Simulation summary

compound	case	functional	remark	1σ spread of the O 1s core-level binding-energy shift over 31 sites [eV]
low-density amorphous InGaZnO$_{4}$ (5.53 g/cm³)	O atom (of those within 4 Å) whose 1s level changes most at interstitial H (charge -1)	r2SCAN ΔSCF	not checked against measurements; a learned potential made the glass; some sites include a lasting rearrangement of the glass; most sites probably have a lower form	0.32